Simulation summary

Crystal  Space group  Case  Functional  Remark  Result
amorphous 1:4:1 indium-gallium-zinc oxide  -  O atom (neighbours Ga at 1.86 Å (which has 4 O), Ga at 1.92 Å (5 O), In at 2.09 Å (5 O)), defect-free, quenched sample 2  r2SCAN ΔSCF  not checked against measurements; a learned potential made the glass  XPS chemical shift ΔE$_b$ of the O 1s level relative to its mean in the defect-free film 0.29 eV
cubic Sc2O3  Ia-3  F on O's site, charge -1, atom: O with 4 Sc at 2.02 to 2.10 Å, 4.3 Å from the defect  r2SCAN ΔSCF  such values missed their lab check  O 1s core-electron binding energy shift (ΔCEBE) relative to the pristine lattice -0.41 eV; O 1s BE shift due to initial-state effects, relative to the perfect lattice -0.36 eV; final-state term of the O 1s CLS (referenced to the defect-free bulk) -0.05 eV